Computed values

Compound & Space group & Case & Functional & Remark & Result & experimental value \\
\hline
Hf$_2$TiGeC$_4$ & P3m1, #156 & - & r²SCAN & - & calculated smallest direct gap 1.371 eV & - \\
HfTiN$_2$S & I4mm, #107 & biaxially strained by +1% in the (001) plane & LC-ωPBE+SOC & - & calculated smallest direct gap 6.449 eV; energy relative to the unstrained cell 2.710 meV/atom; mean in-plane stress, positive in tension 2.399 GPa & - \\
Ba4CaBi2O2 & P4/mmm & - & HSE06 & - & formation energy -1.8 eV/atom & - \\
manganese orthostannate & Cmmm, #65 & - & HSE06 & - & formation energy -1.7 eV/atom & - \\
SrCaNI & P-3m1 & -1.5% biaxial strain in the (0001) plane, other dimensions held & PBEsol & - & energy relative to the unstrained cell 4.692 meV/atom; mean in-plane stress, positive in tension -2.160 GPa & - \\
cubic niobium nitride & - & - & PBEsol & - & calculated band gap 0.0 eV & band gap = 0 eV (δ, cubic, a metal, no gap) \\
MgZn$_5$O$_6$ & P$\bar{3}$m1, #164 & under an applied pressure of 6 GPa & r²SCAN & - & change in volume -2.945 % & - \\
Cd$_4$Te$_3$S & P$\bar{4}$3m, #215 & - & PBEsol & - & highest zone-centre vibration of the computed cell 238.2 cm⁻¹; energy of mixing from CdTe and CdS in the F-43m structure 26.19 meV/atom & - \\
silica & Cc, #9 & - & PBEsol & - & lowest optical phonon at the zone centre (negative if imaginary) 36.08 cm⁻¹; mean electronic relative permittivity 2.222; long-wavelength refractive index (mean over directions) 1.491 & refractive index = 1.47 (tridymite, at 589 nm, average over directions); SiO2 (phase not stated): electronic permittivity = 2.3 (square of refractive index) \\
Cd$_2$Zn$_3$S$_4$Se & I$\bar{4}$m2, #119 & - & PET-MAD-S 1.6 (machine-learned potential) & - & lowest optical phonon at the zone centre (negative if imaginary) 29.87 cm⁻¹; mean lattice thermal conductivity at 300 K 4.603 W/(m K); lattice thermal conductivity across the c axis at 300 K 5.597 W/(m K); mean lattice thermal conductivity at 300 K with a single isotope of each element 4.726 W/(m K) & - \\
Pt$_3$Ag$_2$ & P$\bar{3}$m1, #164 & - & AM05 & - & density of states within about 0.2 eV of the Fermi level 0.850 states/eV per atom & - \\
NbV$_5$In$_2$ & I4/mmm, #139 & - & RPA@r2SCAN & - & energy of mixing from Nb3In and V3In in the P4/mmm structure 10.26 meV/atom & - \\
NaLiSn$_2$F$_6$ & R3, #146 & - & HISS+SOC & doubtful & calculated band gap 5.5 eV & - \\
NaAgS & Cmme, #67 & - & TASK & - & hole mass (harmonic mean over directions) 0.917 m_e & - \\
TiTaMo$_2$O$_6$ & R3, #146 & - & SOGGA & - & density of states within about 0.2 eV of the Fermi level 0.716 states/eV per atom & - \\
Cd$_4$S$_3$Se & I4/mmm, #139 & ε_[100] = +1%, uniaxial & r2SCAN-L & - & volume 21 Å³/atom & - \\